BEEF-vdW run on rhombohedral MgCdPd3Si (R3m, #160) (remark: doubtful: the cell and its end members may not have kept one structure) finished: alloy formation enthalpy from the R-3m parent compounds Mg2Pd3Si and Cd2Pd3Si = -9.430 meV/atom